Relaxed structures from a DFT study of Au on Ir's site at the 1/2⟨110⟩ 60° dislocation in Ir (Fm-3m)

They can include metastable forms and reference structures, such as a clean host or a free molecule. Learned potentials proposed many of the starting structures, and made any amorphous part.

The defect in the dipole's cell (AuIr629), relaxed in PBEsol with the first 423 atoms held:
630
Lattice="41.2196 0 -0.6772 1.2199 26.5685 0.7014 0 0 8.1259" pbc="T T T"
Ir 24.336 1.26 -0.314
Ir 26.027 3.374 -0.24
Ir 32.51 5.323 -0.163
Ir 27.737 5.492 -0.171
Ir 22.82 5.698 -0.175
Ir 40.429 3.069 -0.131
Ir 37.247 5.254 -0.142
Ir 34.148 7.5 -0.118
Ir 38.822 7.468 -0.115
Ir 29.502 7.641 -0.119
Ir 24.94 7.872 -0.109
Ir 20.484 8.04 -0.073
Ir 35.735 9.694 -0.085
Ir 40.367 9.702 -0.11
Ir 31.114 9.81 -0.072
Ir 26.536 10.019 -0.053
Ir 16.011 7.983 0.024
Ir 21.998 10.23 -0.01
Ir 28.119 12.183 -0.007
Ir 23.564 12.403 0.025
Ir 17.475 10.246 0.074
Ir 19.005 12.484 0.07
Ir 25.146 14.57 0.064
Ir 15.953 14.682 0.139
Ir 20.551 14.695 0.09
Ir 22.118 16.889 0.12
Ir 12.946 10.178 0.213
Ir 14.444 12.432 0.158
Ir 11.351 14.57 0.23
Ir 23.715 19.074 0.159
Ir 11.497 7.925 0.259
Ir 9.859 12.287 0.304
Ir 23.893 25.694 0.313
Ir 8.376 9.992 0.387
Ir 5.27 12.09 0.448
Ir 6.76 14.384 0.36
Ir 2.274 7.549 0.544
Ir 6.922 7.704 0.468
Ir 3.773 9.811 0.503
Ir 2.463 0.949 0.604
Ir 3.997 3.19 0.607
Ir 0.762 5.301 0.563
Ir 5.506 5.436 0.586
Ir 0.671 11.952 0.553
Ir 7.292 1.122 0.678
Ir 8.803 3.365 0.669
Ir 10.305 5.602 0.677
Ir 12.145 1.304 0.775
Ir 17.028 1.386 0.948
Ir 13.699 3.519 0.879
Ir 21.9 1.357 1.022
Ir 18.641 3.585 1.041
Ir 23.597 3.489 1.104
Ir 15.245 5.711 1.092
Ir 34.88 5.274 1.2
Ir 39.614 5.263 1.228
Ir 30.131 5.398 1.186
Ir 25.317 5.599 1.183
Ir 20.22 5.746 1.175
Ir 36.484 7.469 1.239
Ir 41.159 7.496 1.235
Ir 31.819 7.558 1.235
Ir 27.206 7.746 1.238
Ir 18.258 8.008 1.315
Ir 22.705 7.995 1.259
Ir 33.421 9.737 1.276
Ir 38.051 9.682 1.26
Ir 28.818 9.905 1.289
Ir 24.265 10.141 1.319
Ir 19.733 10.259 1.379
Ir 25.842 12.299 1.363
Ir 21.284 12.469 1.398
Ir 22.851 14.649 1.43
Ir 5.482 23.209 1.39
Ir 6.988 25.452 1.382
Ir 13.752 7.978 1.495
Ir 15.216 10.219 1.49
Ir 16.726 12.467 1.462
Ir 13.652 14.636 1.533
Ir 18.251 14.704 1.465
Ir 24.428 16.827 1.468
Ir 15.171 16.891 1.512
Ir 19.802 16.921 1.481
Ir 12.038 19.034 1.535
Ir 16.707 19.131 1.51
Ir 21.382 19.122 1.511
Ir 8.789 21.141 1.481
Ir 13.537 21.285 1.504
Ir 18.272 21.353 1.531
Ir 10.291 23.387 1.456
Ir 15.081 23.522 1.514
Ir 11.82 25.629 1.454
Ir 12.154 12.372 1.579
Ir 9.054 14.484 1.645
Ir 10.546 16.768 1.584
Ir 7.398 18.868 1.626
Ir 23.007 21.306 1.554
Ir 19.867 23.557 1.579
Ir 16.652 25.742 1.564
Ir 21.483 25.749 1.647
Ir 9.222 7.81 1.74
Ir 10.664 10.097 1.656
Ir 7.565 12.187 1.735
Ir 5.95 16.577 1.71
Ir 6.079 9.893 1.807
Ir 4.466 14.286 1.794
Ir 1.602 3.119 1.934
Ir 3.131 5.362 1.928
Ir 4.603 7.618 1.871
Ir 1.461 9.747 1.895
Ir 2.972 12.011 1.86
Ir 4.875 1.031 1.997
Ir 6.399 3.274 1.99
Ir 7.892 5.521 1.958
Ir 9.719 1.218 2.072
Ir 11.224 3.461 2.081
Ir 14.583 1.353 2.225
Ir 19.468 1.397 2.347
Ir 16.165 3.555 2.34
Ir 12.782 5.647 2.277
Ir 24.336 1.26 2.395
Ir 21.138 3.581 2.435
Ir 26.027 3.374 2.469
Ir 32.51 5.323 2.546
Ir 27.737 5.492 2.538
Ir 17.706 5.741 2.507
Ir 22.82 5.698 2.534
Ir 40.429 3.069 2.577
Ir 37.247 5.254 2.567
Ir 34.148 7.5 2.59
Ir 38.822 7.468 2.594
Ir 29.502 7.641 2.589
Ir 24.94 7.872 2.6
Ir 20.484 8.04 2.636
Ir 35.735 9.694 2.624
Ir 40.367 9.702 2.598
Ir 31.114 9.81 2.636
Ir 16.011 7.983 2.732
Ir 26.536 10.019 2.656
Ir 21.998 10.23 2.698
Ir 28.119 12.183 2.702
Ir 23.564 12.403 2.733
Ir 4.559 25.355 2.693
Ir 17.475 10.246 2.783
Ir 19.005 12.484 2.778
Ir 25.146 14.57 2.772
Ir 15.953 14.682 2.848
Ir 20.551 14.695 2.799
Ir 17.486 16.921 2.847
Ir 22.118 16.889 2.828
Ir 6.395 21.055 2.807
Ir 11.166 21.22 2.848
Ir 7.888 23.301 2.78
Ir 12.688 23.464 2.837
Ir 9.407 25.544 2.772
Ir 12.946 10.178 2.922
Ir 14.444 12.432 2.867
Ir 11.351 14.57 2.938
Ir 12.857 16.839 2.896
Ir 9.711 18.96 2.923
Ir 14.371 19.093 2.871
Ir 19.045 19.142 2.863
Ir 23.715 19.074 2.867
Ir 15.905 21.333 2.87
Ir 20.639 21.343 2.898
Ir 17.475 23.554 2.904
Ir 14.233 25.7 2.857
Ir 11.497 7.925 2.968
Ir 9.859 12.287 3.013
Ir 8.244 16.68 2.993
Ir 22.258 23.529 2.953
Ir 23.893 25.694 3.022
Ir 19.07 25.762 2.969
Ir 8.376 9.992 3.096
Ir 6.76 14.384 3.069
Ir 5.106 18.754 3.079
Ir 6.922 7.704 3.177
Ir 3.773 9.811 3.212
Ir 5.27 12.09 3.156
Ir 2.463 0.949 3.312
Ir 3.997 3.19 3.316
Ir 0.762 5.301 3.272
Ir 5.506 5.436 3.295
Ir 2.274 7.549 3.253
Ir 0.671 11.952 3.262
Ir 7.292 1.122 3.386
Ir 8.803 3.365 3.377
Ir 10.305 5.602 3.386
Ir 12.145 1.304 3.484
Ir 13.699 3.519 3.587
Ir 17.028 1.386 3.657
Ir 21.9 1.357 3.731
Ir 18.641 3.585 3.749
Ir 23.597 3.489 3.813
Ir 15.245 5.711 3.801
Ir 34.88 5.274 3.908
Ir 39.614 5.263 3.937
Ir 30.131 5.398 3.894
Ir 25.317 5.599 3.892
Ir 20.22 5.746 3.883
Ir 36.484 7.469 3.947
Ir 41.159 7.496 3.944
Ir 31.819 7.558 3.943
Ir 27.206 7.746 3.947
Ir 18.258 8.008 4.023
Ir 22.705 7.995 3.968
Ir 33.421 9.737 3.985
Ir 38.051 9.682 3.968
Ir 28.818 9.905 3.998
Ir 24.265 10.141 4.028
Ir 19.733 10.259 4.088
Ir 25.842 12.299 4.071
Ir 21.284 12.469 4.106
Ir 22.851 14.649 4.139
Ir 5.482 23.209 4.098
Ir 6.988 25.452 4.091
Ir 13.752 7.978 4.203
Ir 15.216 10.219 4.199
Ir 16.726 12.467 4.17
Ir 13.652 14.636 4.241
Ir 18.251 14.704 4.174
Ir 24.428 16.827 4.177
Ir 15.171 16.891 4.221
Ir 19.802 16.921 4.19
Ir 12.038 19.034 4.244
Ir 16.707 19.132 4.218
Ir 21.382 19.122 4.219
Ir 8.789 21.141 4.19
Ir 13.537 21.285 4.213
Ir 18.272 21.353 4.239
Ir 10.291 23.387 4.164
Ir 15.081 23.522 4.222
Ir 11.82 25.629 4.163
Ir 12.154 12.372 4.288
Ir 10.546 16.768 4.292
Ir 7.398 18.868 4.335
Ir 23.007 21.306 4.263
Ir 19.867 23.557 4.287
Ir 16.652 25.742 4.273
Ir 9.222 7.81 4.449
Ir 10.664 10.097 4.365
Ir 7.565 12.187 4.444
Ir 9.054 14.484 4.353
Ir 5.95 16.577 4.419
Ir 21.483 25.749 4.355
Ir 6.079 9.893 4.516
Ir 4.466 14.286 4.503
Ir 1.602 3.119 4.642
Ir 3.131 5.362 4.637
Ir 4.603 7.618 4.579
Ir 1.461 9.747 4.604
Ir 2.972 12.011 4.569
Ir 4.875 1.031 4.705
Ir 6.399 3.274 4.699
Ir 7.892 5.521 4.667
Ir 9.719 1.218 4.78
Ir 11.224 3.461 4.79
Ir 14.583 1.353 4.933
Ir 16.165 3.555 5.048
Ir 12.782 5.647 4.985
Ir 24.336 1.26 5.103
Ir 19.468 1.397 5.056
Ir 21.138 3.581 5.144
Ir 26.027 3.374 5.178
Ir 27.737 5.492 5.246
Ir 17.706 5.741 5.216
Ir 22.82 5.698 5.243
Ir 40.429 3.069 5.286
Ir 32.51 5.323 5.254
Ir 37.247 5.254 5.275
Ir 34.148 7.5 5.299
Ir 38.822 7.468 5.302
Ir 29.502 7.641 5.298
Ir 24.94 7.872 5.308
Ir 20.484 8.04 5.344
Ir 35.735 9.694 5.333
Ir 40.367 9.702 5.307
Ir 31.114 9.81 5.345
Ir 16.011 7.983 5.441
Ir 26.536 10.019 5.365
Ir 21.998 10.23 5.407
Ir 28.119 12.183 5.411
Ir 23.564 12.403 5.442
Ir 4.559 25.355 5.402
Ir 17.475 10.246 5.492
Ir 19.005 12.484 5.487
Ir 25.146 14.57 5.481
Ir 20.551 14.695 5.508
Ir 22.118 16.889 5.537
Ir 6.395 21.055 5.516
Ir 7.888 23.301 5.489
Ir 12.688 23.464 5.546
Ir 9.407 25.544 5.481
Ir 12.946 10.178 5.63
Ir 14.444 12.432 5.576
Ir 11.351 14.57 5.647
Ir 15.953 14.682 5.556
Ir 12.857 16.839 5.605
Ir 17.486 16.921 5.556
Ir 9.711 18.96 5.631
Ir 14.371 19.093 5.58
Ir 19.045 19.142 5.572
Ir 23.715 19.074 5.576
Ir 11.166 21.22 5.557
Ir 15.905 21.333 5.579
Ir 20.639 21.343 5.607
Ir 17.475 23.554 5.613
Ir 14.233 25.7 5.565
Ir 11.497 7.925 5.676
Ir 9.859 12.287 5.722
Ir 8.244 16.68 5.702
Ir 22.258 23.529 5.662
Ir 23.893 25.694 5.73
Ir 19.07 25.762 5.678
Ir 8.376 9.992 5.804
Ir 6.76 14.384 5.778
Ir 5.106 18.754 5.788
Ir 6.922 7.704 5.885
Ir 3.773 9.811 5.921
Ir 5.27 12.09 5.865
Ir 2.463 0.949 6.021
Ir 3.997 3.19 6.024
Ir 0.762 5.301 5.981
Ir 5.506 5.436 6.003
Ir 2.274 7.549 5.961
Ir 0.671 11.952 5.971
Ir 7.292 1.122 6.095
Ir 8.803 3.365 6.086
Ir 10.305 5.602 6.094
Ir 12.145 1.304 6.192
Ir 13.699 3.519 6.296
Ir 17.028 1.386 6.366
Ir 21.9 1.357 6.439
Ir 23.597 3.489 6.521
Ir 18.641 3.585 6.458
Ir 15.245 5.711 6.509
Ir 34.88 5.274 6.617
Ir 39.614 5.263 6.645
Ir 30.131 5.398 6.603
Ir 25.317 5.599 6.6
Ir 20.22 5.746 6.592
Ir 36.484 7.469 6.656
Ir 41.159 7.496 6.652
Ir 31.819 7.558 6.652
Ir 27.206 7.746 6.655
Ir 18.258 8.008 6.732
Ir 22.705 7.995 6.677
Ir 33.421 9.737 6.694
Ir 38.051 9.682 6.677
Ir 28.818 9.905 6.707
Ir 24.265 10.141 6.737
Ir 19.733 10.259 6.796
Ir 25.842 12.299 6.78
Ir 21.284 12.469 6.815
Ir 22.851 14.649 6.848
Ir 5.482 23.209 6.807
Ir 6.988 25.452 6.799
Ir 13.752 7.978 6.912
Ir 15.216 10.219 6.908
Ir 16.726 12.467 6.879
Ir 18.251 14.704 6.882
Ir 24.428 16.827 6.886
Ir 15.171 16.891 6.929
Ir 19.802 16.921 6.899
Ir 16.707 19.132 6.927
Ir 21.382 19.122 6.928
Ir 8.789 21.141 6.899
Ir 13.537 21.285 6.922
Ir 18.272 21.353 6.948
Ir 10.291 23.387 6.873
Ir 15.081 23.522 6.931
Ir 11.82 25.629 6.871
Ir 12.154 12.372 6.997
Ir 13.652 14.636 6.95
Ir 10.546 16.768 7.001
Ir 7.398 18.868 7.043
Ir 12.038 19.034 6.952
Ir 23.007 21.306 6.971
Ir 19.867 23.557 6.996
Ir 16.652 25.742 6.982
Ir 10.664 10.097 7.074
Ir 9.054 14.484 7.062
Ir 5.95 16.577 7.128
Ir 21.483 25.749 7.064
Ir 9.222 7.81 7.158
Ir 6.079 9.893 7.224
Ir 7.565 12.187 7.153
Ir 4.466 14.286 7.211
Ir 3.131 5.362 7.346
Ir 4.603 7.618 7.288
Ir 1.461 9.747 7.313
Ir 2.972 12.011 7.277
Ir 4.875 1.031 7.414
Ir 1.602 3.119 7.351
Ir 6.399 3.274 7.407
Ir 7.892 5.521 7.376
Ir 9.719 1.218 7.489
Ir 11.224 3.461 7.498
Ir 14.583 1.353 7.642
Ir 12.782 5.647 7.694
Ir 19.468 1.397 7.765
Ir 16.165 3.555 7.757
Ir 21.138 3.581 7.852
Ir 17.706 5.741 7.925
Ir 4.559 25.355 8.11
Ir 6.395 21.055 8.225
Ir 7.888 23.301 8.198
Ir 9.407 25.544 8.19
Ir 12.857 16.839 8.313
Ir 17.486 16.921 8.265
Ir 9.711 18.96 8.34
Ir 14.371 19.093 8.289
Ir 19.045 19.142 8.28
Ir 11.166 21.22 8.266
Ir 15.905 21.333 8.287
Ir 20.639 21.343 8.316
Ir 12.688 23.464 8.254
Ir 17.475 23.554 8.321
Ir 14.233 25.7 8.274
Ir 8.244 16.68 8.411
Ir 22.258 23.529 8.371
Ir 19.07 25.762 8.387
Ir 5.106 18.754 8.497
Ir 34.018 0.87 -0.259
Ir 29.188 1.043 -0.292
Ir 38.843 0.852 -0.191
Ir 35.643 3.056 -0.192
Ir 30.855 3.169 -0.223
Ir 37.292 11.9 -0.064
Ir 38.825 14.13 -0.054
Ir 40.341 16.374 -0.076
Ir 41.808 18.625 -0.06
Ir 32.692 11.983 -0.032
Ir 34.266 14.153 0.002
Ir 29.71 14.354 0.036
Ir 35.824 16.35 0.028
Ir 31.288 16.512 0.08
Ir 26.728 16.741 0.107
Ir 37.314 18.591 0.09
Ir 32.877 18.657 0.137
Ir 28.342 18.903 0.156
Au 35.168 20.874 0.213
Ir 30.144 21.055 0.211
Ir 25.38 21.241 0.206
Ir 40.259 20.882 0.278
Ir 31.904 23.161 0.284
Ir 27.051 23.381 0.269
Ir 28.728 25.501 0.338
Ir 3.665 16.476 0.445
Ir 36.913 23.043 0.356
Ir 38.478 25.22 0.432
Ir 33.59 25.28 0.364
Ir 2.172 14.21 0.516
Ir 41.79 23.078 0.469
Ir 36.429 0.844 1.123
Ir 31.608 0.944 1.076
Ir 26.764 1.152 1.052
Ir 33.252 3.095 1.145
Ir 28.446 3.267 1.122
Ir 38.034 3.048 1.187
Ir 34.992 11.922 1.308
Ir 39.591 11.913 1.265
Ir 30.4 12.072 1.334
Ir 36.547 14.116 1.333
Ir 41.105 14.159 1.254
Ir 38.083 16.35 1.336
Ir 3.972 20.986 1.342
Ir 2.136 25.281 1.273
Ir 31.985 14.237 1.374
Ir 27.43 14.466 1.405
Ir 33.553 16.393 1.412
Ir 39.553 18.612 1.391
Ir 29.015 16.633 1.45
Ir 35.098 18.527 1.477
Ir 30.625 18.791 1.504
Ir 26.036 19 1.513
Ir 32.521 20.925 1.576
Ir 37.849 20.855 1.604
Ir 27.756 21.153 1.565
Ir 29.46 23.279 1.631
Ir 24.649 23.468 1.613
Ir 34.311 23.077 1.685
Ir 36.026 25.211 1.747
Ir 31.153 25.39 1.705
Ir 26.307 25.606 1.682
Ir 39.337 23.051 1.754
Ir 40.918 25.249 1.849
Ir 0.051 0.89 1.905
Ir 1.386 16.409 1.885
Ir 2.84 18.652 1.85
Ir 29.187 1.044 2.416
Ir 1.488 20.937 2.426
Ir 34.02 0.871 2.45
Ir 38.849 0.856 2.52
Ir 35.642 3.055 2.516
Ir 30.853 3.172 2.485
Ir 37.293 11.898 2.644
Ir 40.34 16.376 2.633
Ir 41.808 18.624 2.647
Ir 32.691 11.982 2.676
Ir 38.824 14.131 2.655
Ir 34.266 14.151 2.71
Ir 29.71 14.352 2.744
Ir 35.825 16.341 2.735
Ir 3.048 23.116 2.667
Ir 31.289 16.512 2.788
Ir 26.727 16.74 2.816
Ir 37.31 18.592 2.797
Ir 32.872 18.653 2.843
Ir 28.341 18.901 2.864
Ir 30.148 21.052 2.926
Ir 25.373 21.24 2.915
Ir 35.219 20.875 2.955
Ir 40.26 20.886 2.987
Ir 36.831 23.006 3.044
Ir 31.885 23.161 2.996
Ir 27.047 23.381 2.978
Ir 28.728 25.501 3.047
Ir 38.467 25.213 3.143
Ir 33.59 25.279 3.076
Ir 2.172 14.21 3.224
Ir 3.665 16.476 3.154
Ir 41.788 23.082 3.175
Ir 36.431 0.844 3.831
Ir 31.611 0.937 3.783
Ir 26.763 1.153 3.761
Ir 28.447 3.266 3.831
Ir 38.033 3.048 3.897
Ir 33.25 3.097 3.853
Ir 34.993 11.923 4.016
Ir 39.591 11.913 3.973
Ir 30.4 12.073 4.043
Ir 36.545 14.126 4.043
Ir 41.105 14.157 3.962
Ir 38.085 16.353 4.044
Ir 2.134 25.28 3.982
Ir 31.985 14.239 4.082
Ir 27.431 14.467 4.114
Ir 33.556 16.397 4.12
Ir 39.554 18.615 4.101
Ir 3.974 20.984 4.053
Ir 29.015 16.632 4.159
Ir 35.094 18.556 4.173
Ir 30.622 18.785 4.212
Ir 26.038 19.001 4.222
Ir 32.631 20.941 4.273
Ir 37.786 20.862 4.298
Ir 27.766 21.153 4.272
Ir 29.461 23.281 4.339
Ir 24.651 23.469 4.322
Ir 34.345 23.042 4.374
Ir 31.149 25.394 4.412
Ir 26.307 25.606 4.39
Ir 39.33 23.043 4.458
Ir 36.035 25.213 4.459
Ir 0.05 0.889 4.614
Ir 1.386 16.409 4.594
Ir 2.84 18.653 4.559
Ir 40.911 25.245 4.557
Ir 29.188 1.044 5.126
Ir 1.469 20.937 5.129
Ir 34.021 0.871 5.159
Ir 38.848 0.856 5.227
Ir 35.642 3.055 5.226
Ir 30.853 3.171 5.194
Ir 40.341 16.374 5.34
Ir 37.293 11.898 5.353
Ir 32.692 11.982 5.385
Ir 38.824 14.131 5.362
Ir 34.265 14.152 5.419
Ir 35.824 16.342 5.444
Ir 41.809 18.621 5.356
Ir 3.051 23.114 5.374
Ir 29.709 14.352 5.454
Ir 31.289 16.512 5.498
Ir 26.728 16.74 5.525
Ir 37.309 18.592 5.509
Ir 32.869 18.653 5.553
Ir 28.341 18.901 5.573
Ir 35.229 20.85 5.593
Ir 30.147 21.052 5.62
Ir 25.374 21.24 5.623
Ir 40.263 20.883 5.698
Ir 31.891 23.163 5.698
Ir 27.048 23.381 5.686
Ir 36.826 22.998 5.777
Ir 38.464 25.212 5.848
Ir 33.59 25.283 5.781
Ir 28.728 25.501 5.755
Ir 2.172 14.21 5.933
Ir 3.665 16.476 5.862
Ir 41.793 23.08 5.887
Ir 36.429 0.844 6.539
Ir 31.607 0.945 6.492
Ir 26.764 1.152 6.47
Ir 28.446 3.267 6.539
Ir 38.034 3.048 6.605
Ir 33.252 3.096 6.562
Ir 34.992 11.922 6.725
Ir 39.591 11.913 6.682
Ir 36.547 14.117 6.75
Ir 41.105 14.158 6.67
Ir 2.135 25.281 6.689
Ir 30.4 12.072 6.751
Ir 31.985 14.236 6.791
Ir 27.43 14.465 6.823
Ir 33.553 16.393 6.828
Ir 38.083 16.351 6.753
Ir 39.555 18.609 6.804
Ir 3.979 20.985 6.762
Ir 29.014 16.633 6.867
Ir 35.093 18.527 6.864
Ir 30.625 18.792 6.921
Ir 26.036 19 6.93
Ir 37.846 20.849 6.99
Ir 32.51 20.92 6.969
Ir 27.756 21.153 6.98
Ir 29.46 23.28 7.047
Ir 24.649 23.468 7.031
Ir 34.308 23.08 7.06
Ir 31.152 25.39 7.12
Ir 26.307 25.605 7.099
Ir 39.338 23.047 7.163
Ir 36.024 25.206 7.168
Ir 0.051 0.89 7.323
Ir 1.386 16.409 7.303
Ir 2.84 18.653 7.267
Ir 40.92 25.247 7.264
Ir 1.489 20.935 7.839
Ir 3.048 23.116 8.082
